{"formula": "monoclinic W3Ba2O10", "sg": "C2/m", "xc": "r²SCAN+U", "effective electron mass at 23° to the a* axis [mₑ]": 1.7, "m_e* along b [mₑ]": 2.4, "electron effective mass at 23° from the c axis [mₑ]": 2.7}
{"formula": "Tm5Ir3", "sg": "P63/mcm", "xc": "DFT-r2SCAN", "color coordinate L*": 78, "CIELAB a* (+ red, − green)": 6, "yellowness (b*)": 1, "C* (CIELAB color)": 7}
{"formula": "hexagonal Cu2Ca2SbAs", "sg": "P-6m2", "xc": "DFT-HSE06", "computed E_g (direct) [eV]": 0.60, "computed band gap with SOC [eV]": 0.17, "computed direct band gap with SOC [eV]": 0.45}
{"formula": "orthorhombic Ni3Ta", "sg": "Pmmn", "xc": "DFT-r2SCAN", "smallest nickel–nickel separation d_min [Å]": 2.49, "d_NN(Ta–Ni) [Å]": 2.53}